[r2SCAN on HSE06 geometries] monoclinic ZrO2 [P21/c, no. 14], Si–C defect pair (Si_Zr–C_O), charge -1, spin 1/2, on the O site with 4 Zr at a mean 2.21 Å, about C1 symmetry, nucleus: Zr with 6 O at 2.07 to 2.31 Å and 1 C at 2.57 Å, 2.57 Å from the atom with the most spin (remark: this charge is never the stable one; the isotropic part lacks core polarization; in a test radical the isotropic part was over 25% off the all-electron value): b(⁹¹Zr) (axial hf coupling, A∥ = a + 2b) = -2.15 MHz
[r2SCAN on HSE06 geometries] HfZrO4 [Pc, no. 7], Ga–Ga defect pair (Ga_Hf–Ga_Hf), polar orthorhombic phase, Hf and Zr in alternate (001) planes, charge -1, spin 1/2, about C1 symmetry, nucleus: Zr with 7 O at 2.03 to 2.29 Å, 2.19 Å from the atom with the most spin (remark: this charge is never the stable one; the isotropic part lacks core polarization; in a test radical the isotropic part was over 25% off the all-electron value): b(⁹¹Zr) (axial hf coupling, A∥ = a + 2b) = -0.47 MHz